Task: estimate the DFT-LDA result for wurtzite CaO with 4 Be for Ca in 16 formula units (one quasi-random cell, stress-free) (remark: not checked against measurements; the wurtzite cell is probably only metastable; the wurtzite cell's phonons weren't tested).
Answer: polymorph energy relative to rock salt 91.5 meV per formula unit

Q: What does DFT (PBEsol) give for wurtzite SrO with 2 Be on Sr sites in a 16-formula-unit supercell (one quasi-random realization, no residual stress) (remark: not checked against measurements; the wurtzite cell is probably only metastable; the wurtzite cell's phonons weren't tested)?
A: The polymorph energy relative to rock salt is 110.0 meV per formula unit.